trigonal SrNbSbO<sub>6</sub> [P312] | WC | E<sub>form</sub> -2.41 eV per atom
tetragonal barium cobalt platinum phosphide BaCoPtP<sub>2</sub> [I-4m2] | r²SCAN | E<sub>form</sub> -0.86 eV per atom
triclinic BaCa<sub>8</sub>As<sub>2</sub>P<sub>4</sub> [P1] | WC (remark: doubtful: it includes the strain energy of another functional's geometry) | E<sub>form</sub> -1.14 eV per atom
Sr2AuP [Fm-3m] | AM05 (remark: doubtful: it includes the strain energy of another functional's geometry) | E<sub>form</sub> -0.85 eV per atom
V2RhC [R-3m] | HSE06 (remark: doubtful: it includes the strain energy of another functional's geometry) | E<sub>form</sub> -0.61 eV per atom
hexagonal ordered Ti<sub>3</sub>In<sub>0.5</sub>Ga<sub>0.5</sub> [P-6m2] | PBEsol | E<sub>form</sub> -0.25 eV per atom
orthorhombic barium nickel silicide BaNi<sub>2</sub>Si [Pmmn] | vdW-DF-cx (remark: doubtful: it includes the strain energy of another functional's geometry) | E<sub>form</sub> -0.48 eV per atom
Rb2ZrF4Cl2 [C2/m] | r²SCAN | E<sub>form</sub> -3.21 eV per atom